formula & theory & remark & work function change on adsorption (one adsorbate per 1.21 nm²) [eV] & highest harmonic wavenumber of the adsorbate [cm-1] \\
\hline
Al(EtCp)(CH3) adsorbed on Al-terminated Ni2Al3(10-11) & rev-vdW-DF2 & an adsorbate's ring lies on the surface, and has nearly left its metal & -0.23 & 3009 \\